Simulation summary

Compound; Space group; Case; Functional; Result; observed
hexagonal Au2 La1; P6/mmm; spin-restricted; DFT (r2SCAN); "rigidity modulus 16 GPa; elastic modulus (E) 45 GPa"; -
tetragonal Ir2 Mn1 V1; P4/mmm; -; DFT (r2SCAN); enthalpy of formation -0.52 eV/atom; -
hexagonal Be1 S1 Si1 Zr2; P6̄m2; -; hybrid DFT (HSE06); theoretical energy band gap 0.00 eV; -
monoclinic Co11 O16; C2/m; -; r2SCAN+U; magnetic moment 0.56 μB per atom; -
orthorhombic vanadium dioxide; Pca2₁; -; hybrid DFT (HSE06); "maximum on-site magnetic moment 0.79 Bohr magnetons; net magnetization 0.40 T; min(E_non-FM) − E_FM 10 meV per magnetic atom"; -
rhombohedral sodium cyanate; R3m; -; DFT (r2SCAN); theoretical energy band gap 5.01 eV; -
KCaBi; F-43m; -; HSEsol; mean atomic volume 39.9 A^3/atom; -
monoclinic Ba1 Br5 Cs3; C2/c; -; r2SCAN+rVV10; "density ρ 3.95 g/cc; E_compound − E_competing phases 63 meV per atom; E_coh 3.48 eV/atom"; -
orthorhombic Cs2 Pd3 Se4; Fmmm; -; r2SCAN+rVV10; enthalpy of formation -0.86 eV/atom; -
trigonal Mg3 Sb4 Y2; P3̄m1; -; hybrid DFT (HSE06); theoretical min. direct gap 0.57 eV; -
ZrReAl; Cmcm; -; DFT-PBE; "density ρ 9.75 g/cc; E_compound − E_competing phases -18 meV per atom; E_coh 6.29 eV/atom; Fermi-level density of states 0.73 per eV per atom"; -
tetragonal Au2 Cd1 Gd2; P4/mbm; -; DFT (r2SCAN); "rigidity modulus 29 GPa; elastic modulus (E) 79 GPa"; -
cubic Sb1 Ti7; Pm3̄; -; DFT-PBE; mean atomic volume 17.7 A^3/atom; -
rhombohedral O1 Se3 Zr2; R3̄m; -; r2SCAN+rVV10; magnetic moment 0.00 μB per atom; -
monoclinic S3 Se1 Te2 W3; Cm; -; r2SCAN+D4; "density ρ 8.61 g/cc; E_compound − E_competing phases 60 meV per atom"; -
FeI2; P-3m1; -; DFT-PBE; "density ρ 4.85 g/cc; E_compound − E_competing phases 58 meV per atom; E_coh 2.61 eV/atom; Fermi-level density of states 0.98 per eV per atom"; density = 5.31 g/cm³ (hexagonal), cohesive energy = 2.47 eV per atom (heats of formation)